* alpha-Al$_{2}$O$_{3}$, Fe$_{\mathrm{i}}$: r²SCAN with HSE06 band edges (remark: a lower state may be missing; an unsure finite-size correction) zero phonon line (electron capture at charge +3) 6.02 eV, relaxation energy (electron capture at charge +3) 1.10 eV, mean phonon energy (electron capture at charge +3) 91 meV, lower bound on the Huang Rhys factor (electron capture at charge +3) 12.0, classical barrier to nonradiative capture (electron capture at charge +3) 5.51 eV, emission width at 300 K (electron capture at charge +3) 0.77 eV
* 2H-MoTe2 (space group P63/mmc), interstitial C: r²SCAN+rVV10 with HSE06 band edges (remark: a lower state may be missing; a charge may not be stable) zero phonon line (electron capture at charge +1) 0.83 eV, relaxation energy (electron capture at charge +1) 0.29 eV, mean phonon energy (electron capture at charge +1) 35 meV, lower bound on the Huang Rhys factor (electron capture at charge +1) 8.2, classical barrier to nonradiative capture (electron capture at charge +1) 0.26 eV, emission width at 300 K (electron capture at charge +1) 0.31 eV
* α-Ga2O3 (space group R-3c), Ti on Ga's site: DD-RSH-CAM (remark: this method missed its lab check on levels) zero phonon line (hole capture at charge 0) 4.52 eV, relaxation energy (hole capture at charge 0) 1.24 eV, mean phonon energy (hole capture at charge 0) 78 meV, lower bound on the Huang Rhys factor (hole capture at charge 0) 15.9, classical barrier to nonradiative capture (hole capture at charge 0) 2.18 eV, emission peak if radiative (hole capture at charge 0) 3.29 eV
* hafnon (HfSiO$_{4}$), As$_{\mathrm{Hf}}$: HSE06 (remark: a charge may not be stable; this method missed its lab check on levels) zero phonon line (electron capture at charge 0) 5.23 eV, relaxation energy (electron capture at charge 0) 1.15 eV, mean phonon energy (electron capture at charge 0) 91 meV, classical barrier to nonradiative capture (electron capture at charge 0) 3.60 eV, emission peak if radiative (electron capture at charge 0) 4.08 eV, emission width at 300 K (electron capture at charge 0) 0.79 eV
* α-quartz SiO2 (space group P3221), Zn on Si's site: HSE06 zero phonon line (electron capture at charge -1) 4.61 eV, relaxation energy (electron capture at charge -1) 0.92 eV, mean phonon energy (electron capture at charge -1) 104 meV, lower bound on the Huang Rhys factor (electron capture at charge -1) 8.9, classical barrier to nonradiative capture (electron capture at charge -1) 3.68 eV, emission peak if radiative (electron capture at charge -1) 3.69 eV
* B-Nb$_{2}$O$_{5}$ (space group C2/c, monoclinic), H$_{\mathrm{O}}$, 8f site, 2-fold Nb coordination, ⟨d⟩ = 1.94 Å: HSE06 (remark: this method missed its lab check on levels) zero phonon line (hole capture at charge 0) 3.68 eV, relaxation energy (hole capture at charge 0) 0.90 eV, mean phonon energy (hole capture at charge 0) 92 meV, lower bound on the Huang Rhys factor (hole capture at charge 0) 9.8, classical barrier to nonradiative capture (hole capture at charge 0) 2.15 eV, emission peak if radiative (hole capture at charge 0) 2.78 eV
* alpha-Si$_{3}$N$_{4}$, Ar$_{\mathrm{i}}$: r²SCAN with HSE06 band edges (remark: the carriers may be the host's own; a lower state may be missing; a charge may not be stable) zero phonon line (hole capture at charge -2) 5.25 eV, relaxation energy (hole capture at charge -2) 2.05 eV, mean phonon energy (hole capture at charge -2) 68 meV, lower bound on the Huang Rhys factor (hole capture at charge -2) 30.3, classical barrier to nonradiative capture (hole capture at charge -2) 1.24 eV, emission width at 300 K (hole capture at charge -2) 0.94 eV
* 4H-SiC, Ag$_{\mathrm{i}}$: DD-RSH-CAM (remark: a lower state may be missing; this method missed its lab check on levels) zero phonon line (electron capture at charge +2) 2.81 eV, relaxation energy (electron capture at charge +2) 0.55 eV, mean phonon energy (electron capture at charge +2) 59 meV, lower bound on the Huang Rhys factor (electron capture at charge +2) 9.2, classical barrier to nonradiative capture (electron capture at charge +2) 2.34 eV, emission peak if radiative (electron capture at charge +2) 2.26 eV
* wurtzite CdSe (space group P6$_{3}$mc, hexagonal), Ge$_{\mathrm{Se}}$: r²SCAN+rVV10 with HSE06 band edges (remark: may be too deep) zero phonon line (electron capture at charge +1) 0.92 eV, relaxation energy (electron capture at charge +1) 0.37 eV, mean phonon energy (electron capture at charge +1) 14 meV, lower bound on the Huang Rhys factor (electron capture at charge +1) 26.8, classical barrier to nonradiative capture (electron capture at charge +1) 0.20 eV, emission width at 300 K (electron capture at charge +1) 0.33 eV
* zinc-blende Ge$_{0.5}$Si$_{0.5}$, Fe$_{\mathrm{Si}}$: HSE06 (remark: this method missed its lab check on levels) zero phonon line (electron capture at charge 0) 0.60 eV, relaxation energy (electron capture at charge 0) 0.07 eV, emission peak if radiative (electron capture at charge 0) 0.52 eV, emission width at 300 K (electron capture at charge 0) 0.14 eV
* anatase TiO2 (space group I41/amd), Cr on Ti's site: r²SCAN with HSE06 band edges (remark: this method missed its lab check on levels) zero phonon line (electron capture at charge +1) 2.06 eV, relaxation energy (electron capture at charge +1) 0.74 eV, mean phonon energy (electron capture at charge +1) 79 meV, lower bound on the Huang Rhys factor (electron capture at charge +1) 9.4, classical barrier to nonradiative capture (electron capture at charge +1) 0.59 eV, emission width at 300 K (electron capture at charge +1) 0.60 eV
* tetragonal perovskite PbTiO$_{3}$, Ga$_{\mathrm{Pb}}$: r²SCAN with HSE06 band edges (remark: this method missed its lab check on levels) zero phonon line (hole capture at charge -1) 2.03 eV, relaxation energy (hole capture at charge -1) 1.53 eV, mean phonon energy (hole capture at charge -1) 32 meV, lower bound on the Huang Rhys factor (hole capture at charge -1) 48.3, classical barrier to nonradiative capture (hole capture at charge -1) 0.04 eV